Computed values

With r2SCAN meta-GGA, we obtain for ScMoO₄Cl [C2/m] an average net Bader charge per Sc atom of 2.15 e, an average net Bader charge per Mo atom of 2.78 e, an average net Bader charge per O atom of -1.06 e and an average net Bader charge per Cl atom of -0.70 e.

With r2SCAN meta-GGA, we obtain for Ba4Sb2O9 [P63/m] a C11 of 135 GPa, a C12 of 61.1 GPa, a C13 of 58.9 GPa, a C33 of 100 GPa and a C44 of 37.0 GPa.

With r2SCAN meta-GGA, we obtain for LiNb₁₃O₃₃ [C2/m] an electron DOS effective mass of 1.6 m_e, a NC (300 K) of 5e+19 cm⁻³, a splitting between the lowest and second-lowest conduction bands of 0.08 eV, a hole effective mass of 7.6 m_e, an effective hole mass for density of states calculations of 6.6 m_e and a 300 K effective density of valence-band states NV of 4.2e+20 cm⁻³.

With r²SCAN+SOC, we obtain for SrGa2SiO6 [C2/c] a spin splitting of the valence band of 0.00 meV, a VB spin-splitting coefficient α of 0.00 eV Å, a conduction band spin-splitting energy of 0.00 meV and a conduction-band spin-splitting coefficient α of 0.00 eV Å.

Calculations on CuScSnS3 [P21/m] with HSE06 hybrid DFT yield a computed direct gap Eg^dir of 2.09 eV, a computed Eg^SOC of 1.56 eV and a computed smallest direct gap including spin–orbit coupling (SOC) of 2.08 eV.

Calculations on Ce₃Cr₂N₆ [I4/mmm] with r2SCAN meta-GGA yield an average Bader volume per Ce atom of 16.3 Å³, an average Bader volume per Cr atom of 8.3 Å³ and an average Bader volume per N atom of 12.1 Å³.

Calculations on CaW₂O₆ [P1] with r²SCAN+U yield a compression modulus of 163 GPa.

Calculations on YRh₅As₂ [Immm] with r2SCAN meta-GGA yield a V/N of 16 Å3/atom.